Simulation summary

[DFT (r2SCAN)] Y3Pt5Cu2 [P4/mbm]: unscreened plasma energy of the conduction electrons = 3.71 eV, minimum principal-axis bare plasma energy ħω_p,min = 2.96 eV, lowest bulk plasmon energy = 12.63 eV, localised surface plasmon Q factor (−ε_1/ε_2) for 633 nm light = 0.42, opaque-surface solar absorptance α_sol = 37 %, daylight transmission at 10 nm thickness = 27 %
[DFT (r2SCAN)] Pd8Au [I4/mmm]: unscreened plasma energy of the conduction electrons = 5.99 eV, lowest bulk plasmon energy = 23.16 eV, localised surface plasmon Q factor (−ε_1/ε_2) for 633 nm light = 0.82, opaque-surface solar absorptance α_sol = 26 %, daylight transmission at 10 nm thickness = 23 %, spectral width of the indefinite-permittivity range = 0.00 eV
[DFT (r2SCAN)] tetragonal Sr2CaLaPt [#123]: unscreened plasma energy of the conduction electrons = 2.64 eV, minimum principal-axis bare plasma energy ħω_p,min = 2.45 eV, lowest bulk plasmon energy = 10.05 eV, localised surface plasmon Q factor (−ε_1/ε_2) for 633 nm light = 0.94, opaque-surface solar absorptance α_sol = 41 %, daylight transmission at 10 nm thickness = 50 %
[DFT (r2SCAN)] orthorhombic LaPdAg [#62]: unscreened plasma energy of the conduction electrons = 3.40 eV, minimum principal-axis bare plasma energy ħω_p,min = 2.97 eV, lowest bulk plasmon energy = 10.63 eV, localised surface plasmon Q factor (−ε_1/ε_2) for 633 nm light = 0.02, opaque-surface solar absorptance α_sol = 45 %, daylight transmission at 10 nm thickness = 34 %